First-principles data

BEEF-vdW predicts that cubic NaSrGeNbO6 in No. 216 (remark: without LO-TO splitting) has a maximum zone-center phonon frequency (no LO-TO splitting) of 836 1/cm. DFT-PBEsol gives tetragonal VNi6Si in No. 123 (remark: without LO-TO splitting) a maximum zone-center phonon frequency (no LO-TO splitting) of 312 1/cm.